Simulation summary

formula & case & method & summed spin population Σρ(N) [electrons] & summed spin population Σρ(O) [electrons] & summed spin population Σρ(S) [electrons] & summed spin population Σρ(Zn) [electrons] \\
\hline
zincite (zinc oxide) & substitutional sulfur impurity at the oxygen site adjacent to a substitutional nitrogen impurity at the oxygen site (S$_{\mathrm{O}}$–N$_{\mathrm{O}}$), net charge 0, electron spin 1/2, roughly Cs local symmetry & r²SCAN on HSE06 geometries & 0.61 & 0.14 & 0.11 & 0.14 \\